{"compound": "hydroxylated m-HfO2(-111) with terminal and bridging OH coverages of 2.3 and 2.3 nm⁻²", "system": "surface Hf atom (bonded to 6 O, and to O of the adsorbate; 1.5 Å below the adsorbate-free surface's top heavy atom) beside the adsorbed product of the step O-AlMe(OiPr)* + H2O → O-Al(OH)(OiPr)* + CH4 (earlier: AlMe2(OiPr) monomer binds at O-H and loses Me as CH4), coverage 0.76 per nm²", "method": "HSE06 ΔSCF on r2SCAN+rVV10 geometries", "remark": "its lab check passed, but had no case like this; its calibration, in a metal, may not carry over; the product may have lower forms; less sure for a transition metal in a compound", "Hf 4f7/2 binding energy (referenced to the vacuum level of the adsorbate-free surface, calibrated to one measured line) [eV]": 21.57}